Calculated properties

Formula & Case & Functional & Remark & Arrhenius activation energy of the reaction from the adsorbed state (250 °C) [eV] & Log10 of the rate constant of the reaction from the adsorbed state in s⁻¹ (250 °C) & Log10 of the reverse rate constant in s⁻¹ (250 °C) & Log10 of the reaction probability per collision (250 °C) \\
\hline
Si(100)-(2×1):H with one H per dimer atom & reaction Si-H* + HfCp2Me2 → Si-Hf(C5H5)2Me* + CH4 (HfCp2Me2 = bis(cyclopentadienyl)dimethylhafnium), surface cell area 1.18 nm², p = 10 Pa & transition-state theory on rev-vdW-DF2//r²SCAN+rVV10 & this method missed its lab check on sticking probabilities & 0.89 & 2.7 & -5.3 & -10.9 \\